At the HSE06 level, N on O's site next to N on O's site in monoclinic ZrO2 [P21/c] (charge +2, spin 1, on the O site with 3 Zr at a mean 2.09 Å and the O site with 3 Zr at a mean 2.09 Å, about C1 symmetry, nucleus: Zr with 6 O at 2.08 to 2.26 Å and 1 N at 2.29 Å, 3.04 Å from the atom with the most spin) (remark: the ground state is unsure) shows a Nf↑ − Nf↓ in the atom's PAW sphere of 0.001 electrons.